Experimentally, Pb3O4 (minium, P42/mbc) has a density of 9.1 g/cm³ (given as specific gravity). Experimentally, Pb3O4 (tetragonal, P42/mbc) has a cohesive energy of 3.3927 eV per atom (0 K). At the r2SCAN+rVV10 level, Pb3O4 (lead oxide) (Pbam, #55) shows a crystal density of 9.85 g cm⁻³, an E_hull (compound itself excluded from the hull) of 34 meV atom⁻¹ and an E_coh of 4.12 eV atom⁻¹.
At the r2SCAN+rVV10 level, La2GeI2 (Pmc21) shows a crystal density of 5.74 g cm⁻³, an E_hull (compound itself excluded from the hull) of 165 meV atom⁻¹, an E_coh of 4.41 eV atom⁻¹ and a density of states at the Fermi energy of 0.06 per eV per atom.
According to r2SCAN+D4, H4O4S2Cl4 (P2_1, #4) has a crystal density of 1.75 g cm⁻³ and an E_hull (compound itself excluded from the hull) of 44 meV atom⁻¹.
At the DFT-r2SCAN level, intermetallic Eu2IrPt (Amm2, #38) shows a crystal density of 12.11 g cm⁻³, an E_hull (compound itself excluded from the hull) of 158 meV atom⁻¹, an E_coh of 4.95 eV atom⁻¹ and a density of states at the Fermi energy of 1.42 per eV per atom.
In the lab, KCN (cubic, Fm-3m) shows a density of 1.52 g/cm³. According to DFT-r2SCAN, antiferroelectric KCN has a crystal density of 1.60 g cm⁻³ and an E_coh of 4.79 eV atom⁻¹.
Experimentally, CdSO4 (orthorhombic, Pmn21) has a density of 4.69 g/cm³ (298 K). At the DFT-r2SCAN level, CdSO4 (P6222) shows a crystal density of 4.10 g cm⁻³, an E_hull (compound itself excluded from the hull) of 23 meV atom⁻¹ and an E_coh of 4.08 eV atom⁻¹.
In the lab, Rb2PbO3 (Pnma) shows a density of 5.84 g/cm³ (single crystal, X-ray density, X-ray diffraction). At the DFT-r2SCAN level, Rb2PbO3 (rubidium lead oxide) (Cmc2_1, #36) shows a crystal density of 5.78 g cm⁻³, an E_hull (compound itself excluded from the hull) of -57 meV atom⁻¹ and an E_coh of 3.49 eV atom⁻¹.
At the DFT-PBE level, FeGaCrO6 (iron gallium chromium oxide) (I2_12_12_1, #24) shows a crystal density of 1.68 g cm⁻³ and an E_coh of 4.85 eV atom⁻¹.
In experiments on ZrBr2 (phase not stated), the density is 5 g/cm³. At the DFT-PBE level, ZrBr2 (zirconium bromide) (P-3m1, #164) shows a crystal density of 4.84 g cm⁻³, an E_hull (compound itself excluded from the hull) of 106 meV atom⁻¹, an E_coh of 4.20 eV atom⁻¹ and a density of states at the Fermi energy of 0.43 per eV per atom.
Experimentally, VOF (rutile, P42/mnm) has a density of 4.41 g/cm³ (X-ray density, X-ray cell). According to r2SCAN+rVV10, VOF (P2_13, #198) has a crystal density of 4.87 g cm⁻³, an E_hull (compound itself excluded from the hull) of 93 meV atom⁻¹, an E_coh of 5.80 eV atom⁻¹ and a density of states at the Fermi energy of 0.19 per eV per atom.
At the DFT-r2SCAN level, HfIrSe4 (P2/m) shows a crystal density of 8.06 g cm⁻³, an E_hull (compound itself excluded from the hull) of 108 meV atom⁻¹, an E_coh of 4.81 eV atom⁻¹ and a density of states at the Fermi energy of 0.62 per eV per atom.
Measurements on H2Si2O3 (R-3) find a density of 1.88 g/cm³ (293 K). At the DFT-r2SCAN level, H2Si2O3 (I2_13, #199) shows a crystal density of 1.13 g cm⁻³, an E_hull (compound itself excluded from the hull) of 36 meV atom⁻¹ and an E_coh of 5.13 eV atom⁻¹.
At the DFT-PBE level, Sr2FeH6 (Fm-3m) shows a crystal density of 3.82 g cm⁻³, an E_hull (compound itself excluded from the hull) of -150 meV atom⁻¹ and an E_coh of 2.93 eV atom⁻¹.
Experimentally, NaHS (R-3m) has a density of 1.79 g/cm³ (given as specific gravity). According to DFT-r2SCAN, NaHS (Cc, #9) has a crystal density of 1.41 g cm⁻³ and an E_coh of 2.93 eV atom⁻¹.
Measurements on CsHSO4 (P21/c) find a density of 3.352 g/cm³ (289 K). According to DFT-r2SCAN, CsHSO4 (P1, #1) has a crystal density of 3.18 g cm⁻³, an E_hull (compound itself excluded from the hull) of 12 meV atom⁻¹ and an E_coh of 4.14 eV atom⁻¹.
At the DFT-r2SCAN level, Mg2RhH5 (magnesium rhodium hydride) (I4mm, #107) shows a crystal density of 3.63 g cm⁻³, an E_hull (compound itself excluded from the hull) of 13 meV atom⁻¹ and an E_coh of 2.94 eV atom⁻¹.
According to DFT-r2SCAN, ScVC2 (R-3m) has a crystal density of 4.77 g cm⁻³, an E_hull (compound itself excluded from the hull) of 81 meV atom⁻¹, an E_coh of 6.55 eV atom⁻¹ and a density of states at the Fermi energy of 0.18 per eV per atom.
According to DFT-r2SCAN, CoMnO3(OH) (Pm) has a crystal density of 5.40 g cm⁻³, an E_hull (compound itself excluded from the hull) of 31 meV atom⁻¹ and an E_coh of 4.63 eV atom⁻¹.
Measurements on Sr2PdO3 (Immm) find a density of 6.06 g/cm³ (X-ray density, X-ray powder diffraction). According to DFT-r2SCAN, Sr2PdO3 (Immm) has a crystal density of 6.05 g cm⁻³, an E_hull (compound itself excluded from the hull) of -39 meV atom⁻¹ and an E_coh of 4.98 eV atom⁻¹.
At the r2SCAN+U level, CoFeO2(OH)2 (P21/c) shows a crystal density of 4.96 g cm⁻³ and an E_hull (compound itself excluded from the hull) of 38 meV atom⁻¹.
According to DFT-r2SCAN, Na3MgO5P (Pna2_1, #33) has a crystal density of 2.60 g cm⁻³ and an E_coh of 4.67 eV atom⁻¹.
At the DFT-r2SCAN level, Li2CoH7 (lithium cobalt hydride) (Fmm2, #42) shows a crystal density of 1.94 g cm⁻³ and an E_coh of 2.64 eV atom⁻¹.
At the r2SCAN+U level, LiTi2O4 (lithium titanium oxide) (Imma, #74) shows a crystal density of 3.68 g cm⁻³ and an E_hull (compound itself excluded from the hull) of -1 meV atom⁻¹.
According to DFT-PBEsol, Fe2O5As (Cc, #9) has a crystal density of 4.57 g cm⁻³.